{"compound": "Zn3Cd4S7", "space_group": "Imm2", "system": "As dopant on a S site (site 4 of 7), 1 out of 14", "method": "DFT (PBEsol)", "calculated widest gap near the Fermi level [eV]": 0.764, "calculated gap between filled and empty levels [eV]": 0.000}